First-principles data

| Formula | Symmetry | Functional | Wulff shape elongation | ECS flatness | Wulff area ratio A_{hkl}/A_total for the dominant form [%] | Area-weighted mean surface energy from the Wulff construction [J/m2] | Wulff shape sphericity Ψ |
|---|---|---|---|---|---|---|---|
| KZr30Ge6Si2N10Te4 | P2/m | DFT-r2SCAN | 1.03 | 13.21 | 88 | 0.31 | 0.37 |